First-principles data

Calculations on SnAlPt2Ca (No. 129) (+2% [110] uniaxial strain) with DFT-PBEsol yield a density of states within about 0.2 eV of the Fermi level of 0.548 states/eV per atom, an energy relative to the unstrained cell of 0.607 meV/atom and a uniaxial stress, positive in tension of 0.548 GPa.